PBEsol on HSE06 geometries run on monoclinic zirconium dioxide [#14], complex of zirconium-site titanium and zirconium-site lanthanum (Ti_Zr–La_Zr), charge 0, spin 1/2, about C1 symmetry, nucleus: Zr with 7 O at 2.01 to 2.35 Å, 2.16 Å from the atom with the most spin (remark: a lower, rearranged state exists) finished: ⁹¹Zr quadrupole coupling constant CQ = -25.1 MHz, local spin population from Voronoi analysis = -0.003 electrons